At the HSE06 with spin–orbit coupling level, valence-band holes in CdSe2O5 (C2/c, no. 15) shows a thermopower at 900 K for a doping level of 1e+18 cm⁻³ of 805 uV/K, a thermopower at 900 K for a doping level of 1e+19 cm⁻³ of 607 uV/K, a thermopower at 900 K for a doping level of 1e+20 cm⁻³ of 408 uV/K and a thermopower at 900 K for a doping level of 1e+21 cm⁻³ of 212 uV/K.

At the r²SCAN with spin–orbit coupling level, holes in ThRh2 (P63/mmc) (remark: The undoped crystal's own electrons and holes change the coefficient by 10 μV/K or more up to 10²¹ per cm³ at 300 K, up to 10²¹ at 600 K and up to 10²¹ at 900 K, and the second set's often at heavier doping and lower temperature too. Those values, of which some even have their sign reversed, hang on the overlap, and on giving electrons and holes the same relaxation time. HSE06 gives these bands no gap) shows a thermopower at 900 K for a doping level of 1e+18 cm⁻³ of -6 uV/K, a thermopower at 900 K for a doping level of 1e+19 cm⁻³ of -6 uV/K, a thermopower at 900 K for a doping level of 1e+20 cm⁻³ of -4 uV/K and a thermopower at 900 K for a doping level of 1e+21 cm⁻³ of 14 uV/K.

At the r²SCAN with spin–orbit coupling level, electrons in AgSnSbS4 (Imma) (remark: The undoped crystal's own electrons and holes change the coefficient by 10 μV/K or more up to 10¹⁹ per cm³ at 300 K, up to 10²⁰ at 600 K and up to 10²⁰ at 900 K, and the second set's often at heavier doping and lower temperature too. Those values hang on the gap, and on giving electrons and holes the same relaxation time. r2SCAN usually makes a gap too narrow. HSE06 gives these bands a gap of 0.43 eV) shows a thermopower at 900 K for a doping level of 1e+18 cm⁻³ of -65 uV/K, a thermopower at 900 K for a doping level of 1e+19 cm⁻³ of -71 uV/K and a thermopower at 900 K for a doping level of 1e+20 cm⁻³ of -106 uV/K.

At the r²SCAN with spin–orbit coupling level, electrons in SrTa2O6 (P-31m) shows a thermopower at 900 K for a doping level of 1e+18 cm⁻³ of -867 uV/K, a thermopower at 900 K for a doping level of 1e+19 cm⁻³ of -669 uV/K, a thermopower at 900 K for a doping level of 1e+20 cm⁻³ of -471 uV/K and a thermopower at 900 K for a doping level of 1e+21 cm⁻³ of -277 uV/K.

At the r²SCAN with spin–orbit coupling level, valence-band holes in tungsten(VI) oxide (P-421m, no. 113) shows a thermopower at 900 K for a doping level of 1e+18 cm⁻³ of 798 uV/K, a thermopower at 900 K for a doping level of 1e+19 cm⁻³ of 602 uV/K, a thermopower at 900 K for a doping level of 1e+20 cm⁻³ of 405 uV/K and a thermopower at 900 K for a doping level of 1e+21 cm⁻³ of 218 uV/K.

According to r²SCAN with spin–orbit coupling, holes in rock-salt LaSb (Fm-3m) (remark: The undoped crystal's own electrons and holes change the coefficient by 10 μV/K or more up to 10²⁰ per cm³ at 300 K, up to 10²⁰ at 600 K and up to 10²⁰ at 900 K, and the second set's often at heavier doping and lower temperature too. Those values, of which some even have their sign reversed, hang on the overlap, and on giving electrons and holes the same relaxation time. r2SCAN can close a real gap. HSE06 gives these bands no gap) has a thermopower at 900 K for a doping level of 1e+18 cm⁻³ of -25 uV/K, a thermopower at 900 K for a doping level of 1e+19 cm⁻³ of -24 uV/K, a thermopower at 900 K for a doping level of 1e+20 cm⁻³ of -7 uV/K and a thermopower at 900 K for a doping level of 1e+21 cm⁻³ of 88 uV/K.

According to HSE06 with spin–orbit coupling, holes in BaCa2P2 (P-3m1) has a thermopower at 900 K for a doping level of 1e+18 cm⁻³ of 854 uV/K, a thermopower at 900 K for a doping level of 1e+19 cm⁻³ of 655 uV/K, a thermopower at 900 K for a doping level of 1e+20 cm⁻³ of 457 uV/K and a thermopower at 900 K for a doping level of 1e+21 cm⁻³ of 262 uV/K.

At the r²SCAN with spin–orbit coupling level, valence-band holes in calcium hexafluoroplatinate (R-3, no. 148) (remark: The holes are so heavy that they may hop rather than move in bands, which the calculation assumes) shows a thermopower at 900 K for a doping level of 1e+18 cm⁻³ of 851 uV/K, a thermopower at 900 K for a doping level of 1e+19 cm⁻³ of 652 uV/K, a thermopower at 900 K for a doping level of 1e+20 cm⁻³ of 454 uV/K and a thermopower at 900 K for a doping level of 1e+21 cm⁻³ of 252 uV/K.

According to HSE06 with spin–orbit coupling, holes in HgSnS (P3m1) has a thermopower at 900 K for a doping level of 1e+18 cm⁻³ of -5 uV/K, a thermopower at 900 K for a doping level of 1e+19 cm⁻³ of 344 uV/K, a thermopower at 900 K for a doping level of 1e+20 cm⁻³ of 245 uV/K and a thermopower at 900 K for a doping level of 1e+21 cm⁻³ of 88 uV/K.

At the HSE06 with spin–orbit coupling level, valence-band holes in Cu3TaSe3S (R3m, no. 160) shows a thermopower at 900 K for a doping level of 1e+18 cm⁻³ of 703 uV/K, a thermopower at 900 K for a doping level of 1e+19 cm⁻³ of 506 uV/K, a thermopower at 900 K for a doping level of 1e+20 cm⁻³ of 315 uV/K and a thermopower at 900 K for a doping level of 1e+21 cm⁻³ of 149 uV/K.

According to r²SCAN with spin–orbit coupling, valence-band holes in K2Al2O3F2 (C2/m, no. 12) has a thermopower at 900 K for a doping level of 1e+18 cm⁻³ of 767 uV/K, a thermopower at 900 K for a doping level of 1e+19 cm⁻³ of 569 uV/K, a thermopower at 900 K for a doping level of 1e+20 cm⁻³ of 370 uV/K and a thermopower at 900 K for a doping level of 1e+21 cm⁻³ of 172 uV/K.

According to r²SCAN with spin–orbit coupling, valence-band holes in ordered CdTe0.75S0.25 (Pmm2, no. 25) (remark: The undoped crystal's own electrons and holes change the coefficient by 10 μV/K or more up to 10¹⁸ per cm³ at 900 K, and the second set's often at heavier doping and lower temperature too. Those values hang on the gap, and on giving electrons and holes the same relaxation time. r2SCAN usually makes a gap too narrow. HSE06 gives these bands a gap of 1.15 eV) has a thermopower at 900 K for a doping level of 1e+18 cm⁻³ of 516 uV/K, a thermopower at 900 K for a doping level of 1e+19 cm⁻³ of 420 uV/K, a thermopower at 900 K for a doping level of 1e+20 cm⁻³ of 233 uV/K and a thermopower at 900 K for a doping level of 1e+21 cm⁻³ of 83 uV/K.